Simulation summary

Compound  Space group  Case  Theory  Remark  Result
1T-NbTe2  P-3m1  Bi substituting for Te, 25% Bi  HSE06+D3(BJ)  -  density of states within about 0.4 eV of the Fermi level 0.556 states/eV per atom
SrZnO2  Pnma  (100) surface, 5.8 Å film  BEEF-vdW  doubtful: the cells may differ in a second way, such as a distortion that only some of them made, so their differences needn't come from the stated change  electron affinity 3.91 eV